Simulation summary

Calculations on ZnAlSbTe (R3m) with HSE06 (remark: without spin-orbit coupling) yield a calculated electronic band gap of 0.1 eV.
With PBEsol, we obtain for hexagonal Ni<sub>3</sub>Sn a calculated density of 9.86 g cm⁻³, an energy relative to competing phases of -26 meV atom⁻¹ and a density of states at the Fermi level of 0.52 per eV per atom.
With r2SCAN, we obtain for neutral V<sub>O</sub> in α-PbGe<sub>4</sub>O<sub>9</sub> a change in net magnetic moment per vacancy of 0.00 Bohr magnetons.
With r2SCAN+rVV10, we obtain for Nb<sub>3</sub>Se<sub>2</sub> (I4/mmm, No. 139) an elongation of the Wulff polyhedron of 1, a flatness of the Wulff construction of 5.05, a percentage of total facet area from the dominant form in the equilibrium morphology of 69 %, a mean specific surface energy of the Wulff polyhedron of 0.564 J m-2, a nanoparticle formation energy (size 5 nm) of -0.593 eV atom⁻¹ and an equilibrium crystal shape (ECS) sphericity Ψ of 0.63.
With r2SCAN+rVV10, we obtain for BaAu<sub>2</sub>Zn<sub>2</sub> (P4/nmm, No. 129) a calculated density of 9.90 g cm⁻³, an energy relative to competing phases of 16 meV atom⁻¹, a crystal binding energy relative to isolated atoms of 3.16 eV atom⁻¹ and a density of states at the Fermi level of 0.39 per eV per atom.
With r2SCAN, we obtain for RbZr2Sb3O12 (R-3c) an atomic volume of 19 Å^3/atom.
Calculations on Mg<sub>2</sub>Zn<sub>3</sub>SeS<sub>4</sub> (Imm2, No. 44) with r2SCAN yield a total magnetic moment per atom of 0.0 Bohr magnetons per atom.
With r2SCAN, we obtain for Hf<sub>2</sub>Sb<sub>3</sub>Te (Pnnm, No. 58) an elastic shear modulus of 41 GPa and a Young modulus of 106 GPa.